Computed values

Formula, Symmetry, Functional, Hole Fermi-surface complexity factor from one-shot GW, G₀W₀ quasiparticle hole mass in the direction of smallest mass [m_e], "mh* (G0W0, heaviest direction) [m_e]", Assured Fermi surface complexity factor for holes from G0W0, Assured valence-band density of states effective mass in the G0W0 approximation [m_e]
Cs2HfO3, "Cmcm, #63", G0W0@r2SCAN, 1.3, 2.71, 16.5, 1.3, 3.44